Simulation summary

Within r²SCAN, Al18F2Mg5Na2O32 (space group #166) is found to have a density of 3.22 g/cm³, a decomposition energy (negative if stable) of 29 meV per atom and a crystal binding energy relative to isolated atoms of 6.07 eV/atom.